Au3Sb (Pnma, no. 62)
functional: r2SCAN meta-GGA
density of states at the Fermi level: 0.31 per eV per atom